DFT results

Q: What does DFT-PBEsol give for the (0001) surface of SnNi2Se3 (P-3m1) (5.1 Å film)?
A: The work function is 4.18 eV.

Q: What does r2SCAN+rVV10 give for the (001) facet of Mo2As3 (P21/m, no. 11) (8.6 Å thick film)?
A: The work function is 4.94 eV.